r²SCAN run on ScCu14Al (010) [Pmm2, no. 25] (remark: on the ScCu7 side of (010), with the saddle 0.23 eV below the gas) finished: barrier to splitting gaseous NH3 in r2SCAN = 0.00 eV
r²SCAN run on CaMg6Cu6 (011) [Immm, no. 71] (remark: on the CaCu2 side of (011), with the saddle 0.01 eV below the gas) finished: barrier to splitting gaseous NH3 in r2SCAN = 0.00 eV
r²SCAN run on Ba2CdIn [Fm-3m], (110) surface (remark: on (110), N next to Ba, H to Ba and In) finished: barrier to splitting gaseous NH3 in r2SCAN = 0.46 eV, barrier to splitting adsorbed NH3 in r2SCAN = 1.06 eV, transition-state energy for splitting NH3 in r2SCAN = 0.46 eV, energy of NH3's fragments side by side in r2SCAN = -0.76 eV